ZrO₂(001) (monoclinic, hydroxylated, bridging OH at 7.5 nm⁻²), C atom (in C6H16HfN2; bonded to 2 H, N and C; one of 2 alike) of the adsorbed product of the step O-H* + O-Hf(NEtMe)3* → (O)2Hf(NEtMe)2* + HNEtMe (earlier: Hf(NEtMe)4 binds at O-H and loses NEtMe as HNEtMe), coverage = 0.93/nm2
functional: PBEsol ΔSCF on r2SCAN+rVV10 geometries
remark: its lab check passed, but had no case like this; the product may have lower forms
C 1s binding energy (referenced to the vacuum level of the adsorbate-free surface, calibrated to one measured line): 290.31 eV

hydroxylated m-HfO₂(1̄11) slab with 2.3 singly coordinated and 2.3 bridge-bonded OH groups per nm² of surface, C atom (bonded to 2 F, and to O and Hf of the surface) of intact adsorbed CF2, coverage = 0.76/nm2
functional: HSE06 ΔSCF on r2SCAN+rVV10 geometries
remark: its lab check passed, but had no case like this; at best metastable, as a reacted form is lower; a bond of the surface opens
C 1s binding energy (referenced to the vacuum level of the adsorbate-free surface, calibrated to one measured line): 293.98 eV

SiO₂(101) (α-cristobalite, 4.9 OCH₃ nm⁻²), C atom (in CH3; bonded to 3 H, and to C of the surface) of reacted GaMe3 (split into C2H6Ga (on O) and C2H6 (with CH3 from the slab, with no bond to the surface)), coverage = 0.61/nm2
functional: PBEsol ΔSCF on r2SCAN+rVV10 geometries
remark: its lab check passed, but had no case like this; other products may be lower
C 1s binding energy (referenced to the vacuum level of the adsorbate-free surface, calibrated to one measured line): 289.35 eV

bare non-crystalline Al₂O₃, C atom (bonded to 2 H, C and Zn) of intact adsorbed ZnEt2, coverage = 0.90/nm2
functional: HSE06 ΔSCF on r2SCAN+rVV10 geometries
remark: its lab check passed, but had no case like this; one small patch, and a learned potential made the glass; at best metastable, as a reacted form is lower; a bond of the surface opens
C 1s binding energy (referenced to the vacuum level of the adsorbate-free surface, calibrated to one measured line): 288.94 eV

clean Si(111)(2×2), adatom–rest-atom model, C atom (in C2H4O2; bonded to 2 O and C, and to Si of the surface) of reacted acetic acid (inserted into a surface Si-Si bond), coverage = 0.65/nm2
functional: PBEsol ΔSCF on r2SCAN+rVV10 geometries
remark: the real surface's full reconstruction is left out; other products may be lower
C 1s binding energy (referenced to the vacuum level of the adsorbate-free surface, calibrated to one measured line): 291.75 eV